Relaxed structures from a DFT study of a recoiling O atom in InGaZnO4; layered, Ga/Zn-ordered structure, axes b < a < c, bonded to 2 Ga and 2 Zn, 182-atom cell at 0 K, 58° from pointing at a bonded neighbour, on a line that passes 0.5 Å from the Ga atom 3.9 Å ahead

They can include metastable forms, forms that only their symmetry keeps from distorting, and reference structures, such as a clean host or a free molecule. Many lattices were held, and may come from another functional. Learned potentials proposed many of the starting structures, and made any amorphous part.

A supercell after a recoil (26 Ga, 26 In, 104 O and 26 Zn atoms), relaxed in r2SCAN:
182
Lattice="-9.5233 -3.3002 -8.601 7.7656 -6.6004 -8.5974 3.7603 -9.9006 8.5998" pbc="T T T"
Zn -0.893 -9.912 -15.872
O -3.779 -8.253 -14.021
O -0.943 -9.904 -13.899
In 0.036 -11.533 -12.861
In -2.856 -9.896 -12.885
In 0.052 -8.242 -12.939
O 1.017 -13.227 -11.961
O 1.005 -9.88 -11.85
O -4.765 -6.559 -11.91
O -1.812 -8.243 -11.824
O 3.858 -8.239 -11.754
O -1.9 -11.493 -11.701
Zn 0.992 -16.505 -9.973
Zn 1.035 -13.266 -9.981
Ga 3.873 -11.572 -9.861
Zn 0.961 -9.907 -9.87
O -3.851 -8.249 -9.95
Ga -2.033 -8.241 -9.944
Zn -4.922 -6.721 -9.874
Zn 0.944 -6.575 -9.878
Ga -1.768 -11.612 -9.791
Ga 3.858 -8.247 -9.819
Ga -7.658 -4.969 -9.829
O 2.986 -13.225 -9.676
O 2.969 -9.919 -9.65
O 2.948 -6.6 -9.6
O -5.792 -4.974 -9.561
O 0.013 -14.866 -9.514
O 0.073 -11.64 -9.482
O 5.71 -8.235 -9.527
O -0.075 -8.243 -9.339
O -2.207 -6.528 -9.167
O -2.193 -9.946 -9.147
O 3.896 -14.868 -7.695
O 3.905 -11.589 -7.68
O 3.883 -8.262 -7.664
O -7.655 -4.949 -7.71
O 0.926 -16.516 -7.555
O 0.99 -9.97 -7.576
O -4.913 -9.899 -7.583
O 6.616 -9.91 -7.576
O -4.91 -6.567 -7.564
O 6.662 -6.611 -7.575
O 0.965 -6.515 -7.553
O 0.972 -13.258 -7.523
O -1.789 -11.766 -7.456
O -1.821 -4.683 -7.516
Ga 0.05 -11.627 -7.353
Zn -2.947 -10.145 -7.364
Ga -5.876 -8.231 -7.374
Ga 0.27 -8.248 -7.448
Zn -2.947 -6.321 -7.369
Ga -5.807 -4.927 -7.366
Ga 0.019 -4.85 -7.372
Zn 2.883 -16.496 -7.298
Ga 0.022 -14.87 -7.35
Zn -2.906 -13.318 -7.277
Zn 2.91 -13.231 -7.264
Ga 5.746 -11.566 -7.338
Zn 2.946 -9.943 -7.282
Ga 5.736 -8.256 -7.348
Zn 2.939 -6.569 -7.3
O -0.106 -8.258 -5.606
O 5.714 -14.862 -5.401
O -0.011 -14.847 -5.406
O 0.055 -11.554 -5.404
O 5.734 -11.546 -5.403
O -2.917 -9.883 -5.438
O -5.681 -8.246 -5.425
O 5.735 -8.248 -5.415
O -2.914 -6.599 -5.439
O -5.808 -4.912 -5.425
O -0.004 -4.927 -5.442
O 2.824 -16.474 -5.303
O -2.978 -13.243 -5.286
O 2.844 -13.21 -5.271
O 2.831 -9.89 -5.297
O 8.518 -9.789 -5.274
O 2.825 -6.598 -5.329
O -2.978 -3.249 -5.28
In -1.937 -11.56 -4.418
In -1.98 -8.247 -4.37
In 0.903 -6.601 -4.411
In -1.957 -4.929 -4.385
In 0.913 -3.263 -4.373
In 0.912 -16.499 -4.292
In 6.674 -16.496 -4.278
In 3.805 -14.857 -4.264
In -1.962 -14.846 -4.282
In 0.941 -13.213 -4.267
In 6.678 -13.2 -4.255
In 3.813 -11.55 -4.284
In -4.832 -9.898 -4.332
In 0.929 -9.908 -4.3
In 3.793 -8.248 -4.295
In -4.834 -6.592 -4.35
In 3.82 -4.945 -4.299
In -4.857 -3.292 -4.262
In 6.678 -9.886 -4.244
O -6.75 -9.859 -3.354
O -0.998 -9.884 -3.376
O -0.991 -6.608 -3.385
O 4.767 -16.516 -3.252
O -0.982 -13.17 -3.312
O 4.784 -13.197 -3.272
O 4.777 -9.896 -3.275
O 4.742 -6.633 -3.314
O 1.823 -4.951 -3.262
O -0.982 -3.305 -3.324
O -3.853 -11.52 -3.22
O 1.894 -11.538 -3.17
O 7.668 -11.54 -3.19
O -3.855 -8.249 -3.228
O 1.806 -8.214 -3.217
O -3.875 -4.975 -3.22
O 1.878 -14.874 -3.111
O 7.622 -14.874 -3.145
Zn -1.025 -9.902 -1.374
Zn -1.097 -6.618 -1.38
Ga 1.628 -4.942 -1.415
Zn -1.014 -13.213 -1.328
Zn 4.809 -13.107 -1.295
Ga 7.696 -11.556 -1.251
Ga -3.869 -11.547 -1.263
Zn 4.765 -9.831 -1.293
Ga -3.877 -8.269 -1.28
Zn 4.58 -6.46 -1.268
Zn -1.094 -3.288 -1.334
Ga 7.653 -14.858 -1.224
Ga 1.98 -14.745 -1.185
Ga 1.884 -11.499 -1.236
Ga 1.84 -8.211 -1.248
O -4.785 -13.192 -1.071
O -4.798 -9.908 -1.072
O 0.933 -9.863 -1.089
O 0.969 -13.154 -1.044
O 6.763 -13.191 -1.039
O 6.759 -9.91 -1.019
O -2.036 -8.273 -0.967
O 3.697 -8.191 -0.989
O 0.849 -6.586 -1.008
O -2.046 -4.962 -0.968
O 0.861 -3.297 -0.983
O 9.514 -14.846 -0.938
O 3.826 -14.746 -0.87
O -2.025 -11.542 -0.939
O 3.738 -11.499 -0.922
O 3.275 -4.929 -0.714
O 7.688 -14.835 0.918
O -3.89 -11.557 0.924
O 7.701 -11.59 0.925
O 1.878 -11.451 0.902
O 1.861 -8.223 0.891
O -1.127 -13.184 1.007
O -1.119 -9.896 1.037
O 4.654 -9.844 0.999
O -1.148 -6.616 1.03
O 4.702 -13.101 1.075
Ga 9.534 -14.846 1.234
Ga -2.042 -11.54 1.229
Ga 3.728 -11.487 1.231
Ga 3.702 -8.223 1.249
Zn 6.666 -13.197 1.31
Zn 0.822 -13.042 1.345
Zn 0.839 -9.842 1.329
Ga -2.037 -8.26 1.251
Zn 0.813 -6.6 1.317
Zn 0.819 -3.281 1.312
O 1.79 -4.94 1.497
O -2.037 -11.545 3.179
O 3.702 -11.504 3.17
O 3.716 -8.255 3.179
O 6.595 -13.206 3.288
O 0.812 -9.893 3.312
O 0.756 -6.686 3.319
In 1.799 -4.941 4.065
In 1.788 -11.53 4.328
In 4.672 -9.889 4.341
In 1.791 -8.247 4.339
O 2.775 -9.893 5.333
O 5.605 -11.58 5.436
Zn 2.761 -9.907 7.327
